Calculated properties

Q: What does r²SCAN give for hexagonal AlZr3N2 [P63/mmc, no. 194] (remark: metallic, and in good metals electrons carry most of the heat)?
A: The B/G is 1.44, the v_l is 7.47 km/s, the shear-wave speed c_s is 4.49 km/s, the average sound speed v_avg is 4.96 km/s, the Debye temperature T_D is 600 K and the κ_ph,min is 1.5 W/mK.

Q: What does r²SCAN give for hexagonal Sc3FeAl3Si2 [P-62m, no. 189] (remark: metallic, and in good metals electrons carry most of the heat)?
A: The B/G is 1.24, the v_l is 7.84 km/s, the shear-wave speed c_s is 4.89 km/s, the average sound speed v_avg is 5.39 km/s, the Debye temperature T_D is 628 K and the κ_ph,min is 1.5 W/mK.

Task: estimate the r²SCAN result for tetragonal ScMnGa5 [P4/mmm, no. 123] (remark: metallic, and in good metals electrons carry most of the heat).
Answer: B/G 1.73, v_l 4.77 km/s, shear-wave speed c_s 2.72 km/s, average sound speed v_avg 3.02 km/s, Debye temperature T_D 352 K and κ_ph,min 0.87 W/mK

Q: What does r²SCAN+U give for triclinic ZnMnP2O7 [P-1, no. 2]?
A: The B/G is 2.56, the v_l is 7.01 km/s, the shear-wave speed c_s is 3.55 km/s, the average sound speed v_avg is 3.98 km/s, the Debye temperature T_D is 532 K and the κ_ph,min is 1.6 W/mK.

Task: estimate the r²SCAN result for NbIr [Pmma] (remark: metallic, and in good metals electrons carry most of the heat).
Answer: B/G 2.94, v_l 5.15 km/s, shear-wave speed c_s 2.49 km/s, average sound speed v_avg 2.80 km/s, Debye temperature T_D 332 K and κ_ph,min 0.89 W/mK

Q: What does r²SCAN give for monoclinic W3Mo [Cm, no. 8] (remark: metallic, and in good metals electrons carry most of the heat)?
A: The B/G is 2.01, the v_l is 5.50 km/s, the shear-wave speed c_s is 3.01 km/s, the average sound speed v_avg is 3.35 km/s, the Debye temperature T_D is 398 K and the κ_ph,min is 1.0 W/mK.

Q: What does r²SCAN give for tetragonal Y2HfIr4Si3 [P-4m2, no. 115] (remark: metallic, and in good metals electrons carry most of the heat)?
A: The B/G is 2.73, the v_l is 4.87 km/s, the shear-wave speed c_s is 2.42 km/s, the average sound speed v_avg is 2.71 km/s, the Debye temperature T_D is 310 K and the κ_ph,min is 0.80 W/mK.

Q: What does r²SCAN give for Y3Zn3Ga [Imm2] (remark: metallic, and in good metals electrons carry most of the heat)?
A: The B/G is 1.75, the v_l is 4.58 km/s, the shear-wave speed c_s is 2.61 km/s, the average sound speed v_avg is 2.90 km/s, the Debye temperature T_D is 308 K and the κ_ph,min is 0.69 W/mK.

Task: estimate the r²SCAN result for Y4As2PSe [P2/m] (remark: metallic, and in good metals electrons carry most of the heat).
Answer: B/G 1.44, v_l 5.55 km/s, shear-wave speed c_s 3.33 km/s, average sound speed v_avg 3.68 km/s, Debye temperature T_D 380 K and κ_ph,min 0.82 W/mK

Q: What does r²SCAN give for VMoRh2 [Cmmm] (remark: metallic, and in good metals electrons carry most of the heat)?
A: The B/G is 2.16, the v_l is 6.48 km/s, the shear-wave speed c_s is 3.47 km/s, the average sound speed v_avg is 3.87 km/s, the Debye temperature T_D is 478 K and the κ_ph,min is 1.3 W/mK.

Task: estimate the r²SCAN result for tetragonal CaScTiIr2 [I-4m2, no. 119] (remark: metallic, and in good metals electrons carry most of the heat).
Answer: B/G 3.27, v_l 4.45 km/s, shear-wave speed c_s 2.07 km/s, average sound speed v_avg 2.33 km/s, Debye temperature T_D 255 K and κ_ph,min 0.64 W/mK

Q: What does r²SCAN give for trigonal In4Sb2S9 [P-3c1, no. 165]?
A: The B/G is 3.07, the v_l is 4.84 km/s, the shear-wave speed c_s is 2.30 km/s, the average sound speed v_avg is 2.59 km/s, the Debye temperature T_D is 270 K and the κ_ph,min is 0.64 W/mK.

Q: What does r²SCAN give for monoclinic Pd8Ge2As [C2/m, no. 12] (remark: metallic, and in good metals electrons carry most of the heat)?
A: The B/G is 4.91, the v_l is 4.38 km/s, the shear-wave speed c_s is 1.76 km/s, the average sound speed v_avg is 1.99 km/s, the Debye temperature T_D is 239 K and the κ_ph,min is 0.72 W/mK.

Task: estimate the r²SCAN+rVV10 result for orthorhombic Ag2TeS [Cmc21, no. 36] (remark: metallic, and in good metals electrons carry most of the heat).
Answer: B/G 5.70, v_l 3.10 km/s, shear-wave speed c_s 1.17 km/s, average sound speed v_avg 1.33 km/s, Debye temperature T_D 136 K and κ_ph,min 0.36 W/mK

Task: estimate the r²SCAN+U result for triclinic Zn2Mn(PO4)2 [P-1, no. 2].
Answer: B/G 2.33, v_l 5.81 km/s, shear-wave speed c_s 3.03 km/s, average sound speed v_avg 3.39 km/s, Debye temperature T_D 449 K and κ_ph,min 1.3 W/mK

Task: estimate the r²SCAN+rVV10 result for K2HgS2 [Pbcm].
Answer: B/G 2.06, v_l 2.94 km/s, shear-wave speed c_s 1.60 km/s, average sound speed v_avg 1.78 km/s, Debye temperature T_D 171 K and κ_ph,min 0.36 W/mK